| compound | method | result |
|---|---|---|
| CoSi<sub>2</sub>(111) (Fm-3m) deposited on CdS(11-20) (P6<sub>3</sub>mc) | r2SCAN+rVV10 | smallest cross-interface atomic separation 2.26 Å; interfacial dipole energy 0.517 eV |
| Mg(0001) (P6<sub>3</sub>/mmc) deposited on 4H SiC(0001)A | r2SCAN+rVV10 | smallest cross-interface atomic separation 2.00 Å |
| TiAl<sub>3</sub>(101) (I4/mmm) deposited on SrSi<sub>6</sub>N<sub>8</sub>(010) (Imm2) | r2SCAN+rVV10 | smallest cross-interface atomic separation 1.89 Å; interfacial dipole energy 0.251 eV |
| V<sub>3</sub>S(100) (I-42m) deposited on MgO(100) (Fm-3m), lattice match 2 | r2SCAN+rVV10 | smallest cross-interface atomic separation 2.04 Å; interfacial dipole energy 1.64 eV |
| CoSi<sub>2</sub>(111) (Fm-3m) deposited on Si<sub>3</sub>N<sub>4</sub>(10-10) (P31c) | r2SCAN+rVV10 | smallest cross-interface atomic separation 1.69 Å; interfacial dipole energy 1.02 eV |
| NbGe<sub>2</sub>(10-10) (P6<sub>2</sub>22) deposited on PbTiO<sub>3</sub>(110) (Pm-3m) | r2SCAN+rVV10 | smallest cross-interface atomic separation 2.01 Å |
| Mg(0001) (P6<sub>3</sub>/mmc) deposited on NaInS<sub>2</sub>(10-14) (R-3m) | r2SCAN+rVV10 | smallest cross-interface atomic separation 2.39 Å; interfacial dipole energy 0.308 eV |
| Fm-3m Pd(100) on I4/mmm Ca4P2O(001) | r2SCAN+rVV10 | smallest cross-interface atomic separation 2.48 Å; interfacial dipole energy 2.47 eV |